Calculated properties

1. zinc monoxide, lithium replacing zinc next to a missing zinc atom, charge -1, spin 1, about C1 symmetry, nucleus: O with 2 Zn at 1.97 Å and 1 Li at 1.99 Å, with the most spin: PBEsol on HSE06 geometries ¹⁷O isotropic hyperfine coupling constant -11.0 MHz, ¹⁷O dipolar hyperfine coupling T (A∥ = a_iso + 2T) -40.5 MHz, electric quadrupole interaction constant eQV_zz/h of O-17 -6.93 MHz, net unpaired spin inside the atomic Voronoi polyhedron 0.592 electrons
2. one Nb atom on suspended single-layer 1T-HfSe₂ with a closest-spaced pair of V_Se, one per face: HSE06+rVV10 on r2SCAN+rVV10 geometries (remark: not checked against measurements; the empty opening is metastable) out-of-plane migration barrier through the layer from the landing site 1.44 eV
3. gas-phase proton-transfer reaction W(CH₃O)₂F₄ + CH₃OH → W(CH₃O)₃F₃ + HF: ωB97M-V//ωB97X-D3(BJ) (remark: this method missed its lab check on transition metals' reaction enthalpies) 298 K reaction enthalpy 7.8 kJ/mol, ΔG_rxn (100 °C, 1 bar) 13.5 kJ/mol, ΔG_rxn (200 °C, 1 bar) 15.6 kJ/mol, ΔG_rxn (300 °C, 1 bar) 17.7 kJ/mol, ΔG_rxn (400 °C, 1 bar) 19.7 kJ/mol
4. a-InGaO (In:Ga = 1:5), Ga atom (bonded to 4 O; 3.76 Å from the defect) at an O vacancy holding one H (charge -1; as H on metal; the missing O was bonded to 3 Ga; nearest metals Ga at 1.4 Å, Ga at 1.9 Å, Ga at 2.0 Å, Ga at 3.2 Å and Ga at 3.5 Å): r2SCAN meta-GGA (remark: not checked against measurements; a learned potential made the glass; metals trap two of the electrons, and in HSE06 such forms are almost never as stable as charge +1; without the cell's charged background, about 0.2 eV higher per unit of positive charge; with the core hole its sign may differ) Ga 1s BE shift (initial state only) vs. mean Ga BE of the defect-free film -0.15 eV, initial-state contribution to the Ga 1s binding energy shift, referenced to the same atom with no defect present 0.10 eV
5. OH adsorbed on Co(0001), with a full layer of H in fcc hollows, coverage 1.19 per nm², intact: r2SCAN+rVV10 (remark: at best metastable, as a reacted form is lower in r2SCAN+rVV10; a bond of the surface opens) shortest O_ads–Co_surf bond distance 2.00 Å, largest-magnitude change in O-H bond length on adsorption (signed) -0.013 Å
6. amorphous In-Ga oxide (In:Ga = 1:2), Ga atom (bonded to 4 O at 1.85 to 1.88 Å), defect-free, quenched sample 5: r2SCAN meta-GGA (remark: such values missed their lab check; a learned potential made the glass) quadrupole interaction constant C_Q of the ⁷¹Ga nucleus -11.9 MHz, quadrupole asymmetry parameter η 0.32
7. hydroxylated bixbyite-phase In₂O₃(111) with 3.4 × 10¹⁴ bridging OH per cm², band of the antisymmetric Hf-Cl stretch of Cl bonded to Hf (mixed with the antisymmetric In-O stretch of O bonded to Hf and three In; the higher in wavenumber of 2 such; one mode per cell) at the reacting site after the step O-H* + HfCl4 → O-HfCl3* + HCl, 1.8 nm² cell: r2SCAN+rVV10 (remark: such values missed their lab check in r2SCAN+rVV10; the product may have lower forms; less sure, as it couples to atoms that were held) harm. freq. 372 cm-1, ν̃_harm with H replaced by ²H 357 cm-1
8. *AlH(CH₃)₂Cl + *TiCl₃ → *Ti(CH₃)Cl₃ + *AlH(CH₃)Cl on Al-terminated Al₃Ti(110): RPBE//rev-vdW-DF2 (remark: this method puts whole depositions too far uphill) ΔE_r (each adsorbed species calculated separately) -0.43 eV
9. hexagonal La2O3 (P-3m1), Al on La's site next to a vacancy of O, charge -2, spin 1, on the O site with 4 La at a mean 2.39 Å, about C1 symmetry, nucleus: La with 6 O at 2.38 to 2.85 Å, 3.92 Å from the atom with the most spin: r2SCAN on HSE06 geometries (remark: hardly checked against measurements for such a metal; the ground state is unsure; probably depends on the cell's size; the orbital term is left out, and may be large; the isotropic part lacks core polarization) isotropic HFCC for lanthanum-139 44.0 MHz, anisotropic ¹³⁹La hyperfine coupling constant b (A∥ = a + 2b) 6.78 MHz
10. first reaction intermediate formed when H₃PO₄ breaks the Ge-O bond of Ge(OH)₃-OGe(OH)₃ (a model cluster for GeO₂) in water, 1 further explicit water, etchant at 1 mol/L, associative path; at this point: adduct: B3LYP-D4/C-PCM germanium–oxygen separation along the bond to the leaving group 1.804 Å
11. monoclinic zirconium(IV) oxide, lanthanum replacing zirconium next to a hydrogen interstitial defect, charge -2, atom: Zr with 7 O at 1.99 to 2.33 Å and 1 H at 2.10 Å, 2.1 Å from the defect: r2SCAN ΔSCF (remark: such values missed their lab check, which had only other elements) ΔE_B(Zr 3d) relative to the perfect crystal -0.69 eV, initial-state contribution to the Zr 3d core-level shift relative to the perfect crystal -0.54 eV, final-state term of the Zr 3d CLS (referenced to the defect-free bulk) -0.15 eV
12. O vacancy with added 2 F near the interface of nitrided SiO2 on the polar faces of 4H-SiC, 0.9 Å into the amorphous SiO2 from interface 1, the Si face, (0001), of 4H-SiC against nitrided SiO2: HISS (remark: one site in one model; not checked against measurements) energy of the passivation reaction with atoms taken from or returned to F₂ molecules, for a Fermi level in the middle of the 4H-SiC band gap (negative when exothermic) -9.83 eV, passivation reaction energy (negative if exothermic) from 2 HF, releasing H2 (Fermi level at mid-gap of 4H-SiC) -3.75 eV
13. fluorinated monoclinic HfO2(001), with 7.6 bridging F per nm², Cl atom (bonded to Zr, and to Hf of the surface; one of 2 alike) of intact adsorbed ZrCl4, coverage 0.95 per nm²: HSE06 ΔSCF on r2SCAN+rVV10 geometries (remark: not checked against measurements; one of several forms of this termination; the surface is metastable, as it has a lower form) chemical shift ΔE_b of the chlorine 2p3/2 binding energy relative to chlorine bonded to zirconium in ZrCl₄ vapour -1.28 eV
14. CH₂(ads) on (Al,Sc)-terminated Al₃Sc(111) with CH₃(ads) already present at 8.6 nm⁻², 1.16 nm² cell: rev-vdW-DF2 smallest bond length between C of the adsorbate and Al of the surface 2.00 Å, smallest bond length between C of the adsorbate and Sc of the surface 2.31 Å, smallest bond length between H of the adsorbate and Sc of the surface 2.20 Å, longest C–H bond in the adsorbed species 1.11 Å
15. gaseous TiCpH2, name: (cyclopentadienyl)dihydridotitanium: G0W0@ωB97X-D3(BJ)//ωB97X-D3(BJ) (remark: not checked against measurements) IE of occupied level 13, numbered from the top with degenerate levels merged 23.0 eV, IE of occupied level 14, numbered from the top with degenerate levels merged 27.5 eV
16. pentatitanium trisilicide (P6₃/mcm, No. 193), carbon interstitial defect next to a missing titanium atom, vacancy on the 4d Ti site: PBEsol + defect scattering theory (remark: not checked against measurements; only the initial slope, as a whole at.% may add far less; only metastable, as the same atoms are lower as a pair) isotropic average of the dilute-limit defect resistivity per at.% 116 μΩ cm per at.%
17. H-terminated Si₀.₅Ge₀.₅(100)-(2×1) (one H per dimer atom) after addition of 3.3 HCl per nm², recoil ejection of SiHCl from the surface, kick along the outward normal to the group SiHCl as a whole, which has 2 Si-Ge bonds to the surface and whose Si lies 3.49 Å below the highest atom, 1.22 nm² cell at 0 K: RPBE on r2SCAN geometries (remark: not checked against measurements) energy cost of removing a neutral SiHCl group with both fragment and surface held rigid 2.94 eV
18. amorphous InGaZnO_x (In/Ga/Zn molar ratio 2/3/1), O atom (bonded to 1 In, 1 Ga and 1 Zn; 3.63 Å from the defect) at an O vacancy with one H 2.5 Å away (charge -1; as H on metal; the missing O was bonded to 2 Ga and 1 Zn; the metals nearest to the vacant site are Ga at 1.4 Å, Zn at 1.6 Å, Ga at 2.9 Å, Ga at 3.4 Å and Zn at 3.4 Å): HSE06 on r2SCAN geometries (remark: such values missed their lab check; a learned potential made the glass; metals trap two of the electrons, and in HSE06 such forms are almost never as stable as charge +1) ¹⁷O quadrupolar coupling constant C_Q 6.17 MHz
19. interfacial P at coincident Rh(111)/TiN(001), most stable site, one solute atom per 1.00 nm², matched at 16:11 surface cells, rotated by 4.3°, TiN strained by 2.4% and -0.8%: r2SCAN meta-GGA (remark: an idealized interface, with no sites tried inside the TiN) closest P-Rh separation at the solute atom 2.32 Å, closest P-Ti separation at the solute atom 2.83 Å, Bader charge of solute P -0.12 e, V_Voronoi of the P solute 12.7 Å3
20. α-cristobalite SiO₂(101) surface with 4.9 single silanol groups/nm², reaction O-Ta(NMe2)4* + H2O + H2O → O-Ta(NMe2)3(OH)* + HNMe2 + H2O (co-reactant's ligand exchange; following O-H* + Ta(NMe2)5 → O-Ta(NMe2)4* + HNMe2; the grafted Ta is bonded to one O of the surface), 1.63 nm² cell: r2SCAN+rVV10 change in zero-point energy from the adsorbed initial state to the transition state -0.05 eV, zero-point energy correction to the transition-state energy relative to the separated reactants 0.14 eV, zero-point correction to the co-adsorption energy of both molecules before reaction 0.20 eV, ZPE contribution to ΔE_rxn (separated products relative to separated reactants) 0.06 eV
21. a-GaZnO (Ga:Zn = 1:1), O atom (neighbours Zn at 1.95 Å (which has 4 O), Ga at 1.97 Å (4 O), Zn at 2.00 Å (4 O), Ga at 2.01 Å (4 O); 2.06 Å from the defect) at an O vacancy (charge +2; the missing O was bonded to 1 Ga and 2 Zn; nearest metals Ga at 1.8 Å, Zn at 2.1 Å, Zn at 2.2 Å, Ga at 3.2 Å and Zn at 3.5 Å): LAK with a full core hole on r2SCAN geometries (remark: such values missed their lab check; a learned potential made the glass) O K-edge absorption onset shift relative to the same atom without the defect 1.13 eV, change in oxygen K-edge X-ray absorption centroid energy from that of the same atom without the defect -0.08 eV
22. a-InGaO (In:Ga = 2:1), O atom (bonded to 3 In and 1 Ga; 2.61 Å from the defect) at interstitial H (charge +1; as a hydroxyl; nearest metals In at 2.5 Å, In at 2.6 Å, In at 2.7 Å, In at 2.7 Å and Ga at 3.2 Å): LAK on r2SCAN geometries (remark: such values missed their lab check; a learned potential made the glass; the sign means little, as η is near 1) ¹⁷O quadrupolar coupling constant C_Q -1.58 MHz
23. the aqueous cleavage of the Si-H bond of SiH3-H by HF with H3O⁺, 3 further explicit waters, etchant at 1 mol/L, its parts already together, direct path with no adduct: r2SCAN-D4/SMD//B3LYP-D4 (remark: this method missed its lab check; the change with temperature is unreliable) log₁₀(k_TST/s⁻¹) per bond (80 °C, [preassociated etchant] = 1 M) -1.0
24. the aqueous cleavage of the Si-N bond of Si(NH2)2(OH)-NHSiH3 (a cluster model of silicon nitride) by HF2⁻, 2 further explicit waters, etchant at 1 mol/L, associative path: B3LYP-D4/C-PCM (remark: this method missed its lab check; probably overstates the barrier, as another protonated group would leave first; ωB97M-V's Si-N barriers are far below those from measured etch rates) increase in Gibbs energy at 25 °C across the pair of points setting the barrier in ωB97M-V 79.3 kJ/mol